## Ba2Bi2O7 (space group Imma), As substituting for Bi (site 1 of 2), 1 in 8
PBEsol results
calculated gap between filled and empty levels: 0.025 eV

## NaCl-type tin selenide
optB86b-vdW results
calculated gap between filled and empty levels: 0.078 eV

## PbCdSn<sub>2</sub>Te<sub>4</sub> (space group P2/m, No. 10), V<sub>Pb</sub><sup>×</sup>, 32-atom cell
MS1 results
calculated gap between filled and empty levels: 0.000 eV

## Ge<sub>6</sub>STe<sub>5</sub> (space group P1, No. 1), As<sub>Te</sub> (site 4 of 5), 1 in 10
LDA results
calculated gap between filled and empty levels: 0.000 eV

## NbTe<sub>4</sub> (niobium tetratelluride) (space group C2/c, No. 15)
HSE03 results
calculated gap between filled and empty levels: 0.000 eV

## Mg<sub>2</sub>CdZnSe<sub>4</sub> (space group P3m1, No. 156), Sb<sub>Cd</sub>, 1 in 4
HISS results
calculated gap between filled and empty levels: 0.579 eV
net spin moment of the cell: 1 μB
largest spin moment on one atom: 0.375 μB

## chalcopyrite silver gallium telluride, Rh<sub>Ag</sub>, 1 in 8
HSE06 results
calculated gap between filled and empty levels: 0.000 eV

## CdZnGeO<sub>4</sub> (space group I2<sub>1</sub>2<sub>1</sub>2<sub>1</sub>, No. 24), Ge<sub>i</sub><sup>×</sup>, 28-atom cell
PBEsol results
calculated gap between filled and empty levels: 0.388 eV

## Ga<sub>3</sub>AlPSb<sub>3</sub> (space group Pmm2, No. 25), V<sub>P</sub><sup>×</sup>, 32-atom cell
WC results
calculated gap between filled and empty levels: 0.000 eV

## 2H-MoTe2 (space group P63/mmc), Sn substituting for Mo, 1 in 8
BEEF-vdW results
calculated gap between filled and empty levels: 0.000 eV

## Al<sub>2</sub>BiSbO<sub>8</sub> (space group Cmmm, No. 65), Sb<sub>Al</sub><sup>×</sup>, 24-atom cell
BEEF-vdW results
calculated gap between filled and empty levels: 0.000 eV

## Na<sub>3</sub>TaS<sub>4</sub> (sodium tetrathiotantalate) (space group I-42m, No. 121), Ru<sub>Ta</sub>, 1 in 5
r2SCAN results
calculated gap between filled and empty levels: 0.243 eV

## CsCdCl2Br (space group P4/mmm), Se substituting for Cl, 1 in 12
HSE06 results
calculated gap between filled and empty levels: 1.738 eV
net spin moment of the cell: 1 μB
largest spin moment on one atom: 0.535 μB

## SnS<sub>2</sub> (tin disulfide) (space group Fd-3m, No. 227), Fe<sub>Sn</sub>, 25% Fe
DD-r2SCANH results
calculated gap between filled and empty levels: 1.037 eV
net spin moment of the cell: 2 μB
largest spin moment on one atom: 2.474 μB

## Ag<sub>3</sub>Cu<sub>3</sub>P<sub>2</sub>S<sub>8</sub> (space group P1, No. 1), Pb<sub>Ag</sub> (site 3 of 3), 1 in 6
PBE0 results
calculated gap between filled and empty levels: 1.502 eV
net spin moment of the cell: 1 μB
largest spin moment on one atom: 0.204 μB

## HgZnSTe (space group P6<sub>3</sub>mc, No. 186), I<sub>Te</sub>, 1 in 8
PBEsol results
calculated gap between filled and empty levels: 0.000 eV